DFT results

We ran the Bethe-Salpeter equation (on r2SCAN's bands) on TiNa2Se2S (Imm2) and found that its lowest singlet exciton binding energy from the Bethe–Salpeter equation is 0.523 eV, its energy of the first bright exciton relative to the lowest singlet exciton is 0.000 meV, its offset above S_1 of the lowest singlet exciton that is not optically dark is 0.000 meV, its total oscillator strength f_tot of the first bright exciton is 1.64 per nm³, its polarization-maximized oscillator strength of the lowest bright excitonic transition is 4.9 per nm³ and its exciton singlet–triplet splitting is 72.5 meV.
We ran the Bethe-Salpeter equation (on r2SCAN's bands) on potassamide (P21/m) and found that its lowest singlet exciton binding energy from the Bethe–Salpeter equation is 0.961 eV, its energy of the first bright exciton relative to the lowest singlet exciton is 0.000 meV, its total oscillator strength f_tot of the first bright exciton is 1.39 per nm³, its polarization-maximized oscillator strength of the lowest bright excitonic transition is 4.2 per nm³ and its exciton singlet–triplet splitting is 253.2 meV.
When RbCaH3 (Pm-3m) is calculated with the Bethe-Salpeter equation (on r2SCAN's bands), the lowest singlet exciton binding energy from the Bethe–Salpeter equation is 0.849 eV, the energy of the first bright exciton relative to the lowest singlet exciton is 77 meV, the total oscillator strength f_tot of the first bright exciton is 9.09 per nm³, the polarization-maximized oscillator strength of the lowest bright excitonic transition is 9.1 per nm³ and the exciton singlet–triplet splitting is 370.4 meV.
When Cs3NaHBr5 (P63/m) is calculated with the Bethe-Salpeter equation (on r2SCAN's bands), the lowest singlet exciton binding energy from the Bethe–Salpeter equation is 0.816 eV, the energy of the first bright exciton relative to the lowest singlet exciton is 0.000 meV, the offset above S_1 of the lowest singlet exciton that is not optically dark is 0.000 meV, the total oscillator strength f_tot of the first bright exciton is 3.58 per nm³, the polarization-maximized oscillator strength of the lowest bright excitonic transition is 10.7 per nm³ and the exciton singlet–triplet splitting is 871.5 meV.
We ran the Bethe-Salpeter equation (on r2SCAN's bands) on CuCsC2 (P42/mmc) and found that its lowest singlet exciton binding energy from the Bethe–Salpeter equation is 0.568 eV and its offset above S_1 of the lowest singlet exciton that is not optically dark is 60 meV.
We ran the Bethe-Salpeter equation (on r2SCAN's bands) on CaICl (P213) and found that its lowest singlet exciton binding energy from the Bethe–Salpeter equation is 1.062 eV, its energy of the first bright exciton relative to the lowest singlet exciton is 0.000 meV, its offset above S_1 of the lowest singlet exciton that is not optically dark is 0.000 meV, its total oscillator strength f_tot of the first bright exciton is 1.59 per nm³, its polarization-maximized oscillator strength of the lowest bright excitonic transition is 1.6 per nm³ and its exciton singlet–triplet splitting is 100.6 meV.
When ordered K2Hf0.5Ti0.5O3 (Cm) (gap: HSE06) is calculated with the Bethe-Salpeter equation (on r2SCAN's bands), the lowest singlet exciton binding energy from the Bethe–Salpeter equation is 1.854 eV, the energy of the first bright exciton relative to the lowest singlet exciton is 0.000 meV, the offset above S_1 of the lowest singlet exciton that is not optically dark is 0.000 meV, the total oscillator strength f_tot of the first bright exciton is 0.10 per nm³, the polarization-maximized oscillator strength of the lowest bright excitonic transition is 0.2 per nm³ and the exciton singlet–triplet splitting is 90.6 meV.
When HgAsO3 (P-31m) is calculated with the Bethe-Salpeter equation (on r2SCAN's bands), the lowest singlet exciton binding energy from the Bethe–Salpeter equation is 0.186 eV, the energy of the first bright exciton relative to the lowest singlet exciton is 0.000 meV, the offset above S_1 of the lowest singlet exciton that is not optically dark is 0.000 meV, the total oscillator strength f_tot of the first bright exciton is 0.49 per nm³ and the polarization-maximized oscillator strength of the lowest bright excitonic transition is 1.5 per nm³.
When ordered Cs0.2Li0.8Cl (Cmmm) is calculated with the Bethe-Salpeter equation (on r2SCAN's bands), the lowest singlet exciton binding energy from the Bethe–Salpeter equation is 0.981 eV, the energy of the first bright exciton relative to the lowest singlet exciton is 0.000 meV, the offset above S_1 of the lowest singlet exciton that is not optically dark is 0.000 meV, the total oscillator strength f_tot of the first bright exciton is 2.42 per nm³, the polarization-maximized oscillator strength of the lowest bright excitonic transition is 7.3 per nm³ and the exciton singlet–triplet splitting is 114.2 meV.
When PdMo2O7 (C2) is calculated with the Bethe-Salpeter equation (on r2SCAN's bands), the lowest singlet exciton binding energy from the Bethe–Salpeter equation is 1.682 eV, the energy of the first bright exciton relative to the lowest singlet exciton is 418 meV, the total oscillator strength f_tot of the first bright exciton is 0.13 per nm³, the polarization-maximized oscillator strength of the lowest bright excitonic transition is 0.4 per nm³ and the exciton singlet–triplet splitting is 414.9 meV.
We ran the Bethe-Salpeter equation (on r2SCAN's bands) on ordered CsIn0.5Al0.5F3 (Fm-3m) and found that its lowest singlet exciton binding energy from the Bethe–Salpeter equation is 1.438 eV, its energy of the first bright exciton relative to the lowest singlet exciton is 0.000 meV, its total oscillator strength f_tot of the first bright exciton is 13.42 per nm³, its polarization-maximized oscillator strength of the lowest bright excitonic transition is 13.4 per nm³ and its exciton singlet–triplet splitting is 1863.4 meV.
When potassium tribromide (R-3m) is calculated with the Bethe-Salpeter equation (on r2SCAN's bands), the lowest singlet exciton binding energy from the Bethe–Salpeter equation is 1.912 eV, the energy of the first bright exciton relative to the lowest singlet exciton is 1209 meV and the exciton singlet–triplet splitting is 548.2 meV.
When MgZnCl4 (I-4) is calculated with the Bethe-Salpeter equation (on r2SCAN's bands), the lowest singlet exciton binding energy from the Bethe–Salpeter equation is 1.124 eV, the energy of the first bright exciton relative to the lowest singlet exciton is 0.000 meV, the offset above S_1 of the lowest singlet exciton that is not optically dark is 0.000 meV, the total oscillator strength f_tot of the first bright exciton is 2.85 per nm³, the polarization-maximized oscillator strength of the lowest bright excitonic transition is 8.5 per nm³ and the exciton singlet–triplet splitting is 381.3 meV.
When ZnHBF4 (C2/c) is calculated with the Bethe-Salpeter equation (on r2SCAN's bands), the lowest singlet exciton binding energy from the Bethe–Salpeter equation is 1.929 eV, the offset above S_1 of the lowest singlet exciton that is not optically dark is 450 meV and the exciton singlet–triplet splitting is 1172.1 meV.
We ran the Bethe-Salpeter equation (on r2SCAN's bands) on CuTaBr3Cl3 (R3) and found that its lowest singlet exciton binding energy from the Bethe–Salpeter equation is 0.642 eV, its energy of the first bright exciton relative to the lowest singlet exciton is 0.000 meV, its total oscillator strength f_tot of the first bright exciton is 0.92 per nm³, its polarization-maximized oscillator strength of the lowest bright excitonic transition is 1.4 per nm³ and its exciton singlet–triplet splitting is 45.9 meV.
When Zn2H3(BF4) (Cm) is calculated with the Bethe-Salpeter equation (on r2SCAN's bands), the lowest singlet exciton binding energy from the Bethe–Salpeter equation is 1.477 eV, the energy of the first bright exciton relative to the lowest singlet exciton is 0.000 meV, the offset above S_1 of the lowest singlet exciton that is not optically dark is 0.000 meV, the total oscillator strength f_tot of the first bright exciton is 6.29 per nm³, the polarization-maximized oscillator strength of the lowest bright excitonic transition is 18.9 per nm³ and the exciton singlet–triplet splitting is 390.8 meV.
When SiNF (Pca21) is calculated with the Bethe-Salpeter equation (on r2SCAN's bands), the lowest singlet exciton binding energy from the Bethe–Salpeter equation is 0.994 eV and the exciton singlet–triplet splitting is 231.5 meV.
When beta-NaFeO2-type magnesium silicon nitride is calculated with the Bethe-Salpeter equation (on r2SCAN's bands), the lowest singlet exciton binding energy from the Bethe–Salpeter equation is 0.356 eV, the energy of the first bright exciton relative to the lowest singlet exciton is 142 meV, the offset above S_1 of the lowest singlet exciton that is not optically dark is 142 meV, the total oscillator strength f_tot of the first bright exciton is 0.98 per nm³, the polarization-maximized oscillator strength of the lowest bright excitonic transition is 2.9 per nm³ and the exciton singlet–triplet splitting is 75.9 meV.
When RbN4Br (P4/mmm) is calculated with the Bethe-Salpeter equation (on r2SCAN's bands), the lowest singlet exciton binding energy from the Bethe–Salpeter equation is 1.385 eV, the energy of the first bright exciton relative to the lowest singlet exciton is 315 meV, the total oscillator strength f_tot of the first bright exciton is 1.01 per nm³ and the polarization-maximized oscillator strength of the lowest bright excitonic transition is 3.0 per nm³.
We ran the Bethe-Salpeter equation (on r2SCAN's bands) on tripotassium vanadate (I-42m) and found that its lowest singlet exciton binding energy from the Bethe–Salpeter equation is 3.010 eV, its energy of the first bright exciton relative to the lowest singlet exciton is 422 meV, its offset above S_1 of the lowest singlet exciton that is not optically dark is 169 meV and its exciton singlet–triplet splitting is 263.8 meV.
When SCl4 (P-1) is calculated with the Bethe-Salpeter equation (on r2SCAN's bands), the lowest singlet exciton binding energy from the Bethe–Salpeter equation is 0.580 eV and the exciton singlet–triplet splitting is 83.8 meV.
We ran the Bethe-Salpeter equation (on r2SCAN's bands) on Sr5(PO4)3F (P63/m) (gap: G0W0) and found that its lowest singlet exciton binding energy from the Bethe–Salpeter equation is 0.887 eV, its energy of the first bright exciton relative to the lowest singlet exciton is 388 meV, its offset above S_1 of the lowest singlet exciton that is not optically dark is 35 meV, its total oscillator strength f_tot of the first bright exciton is 0.40 per nm³, its polarization-maximized oscillator strength of the lowest bright excitonic transition is 0.6 per nm³ and its exciton singlet–triplet splitting is 102.0 meV.
When lithium zinc orthogermanate (Pc) is calculated with the Bethe-Salpeter equation (on r2SCAN's bands), the lowest singlet exciton binding energy from the Bethe–Salpeter equation is 0.544 eV, the energy of the first bright exciton relative to the lowest singlet exciton is 0.000 meV, the total oscillator strength f_tot of the first bright exciton is 0.88 per nm³, the polarization-maximized oscillator strength of the lowest bright excitonic transition is 2.6 per nm³ and the exciton singlet–triplet splitting is 141.8 meV.
When CaSiHF7 (Cm) (gap: G0W0) is calculated with the Bethe-Salpeter equation (on r2SCAN's bands), the lowest singlet exciton binding energy from the Bethe–Salpeter equation is 1.680 eV, the energy of the first bright exciton relative to the lowest singlet exciton is 447 meV, the offset above S_1 of the lowest singlet exciton that is not optically dark is 170 meV and the exciton singlet–triplet splitting is 115.7 meV.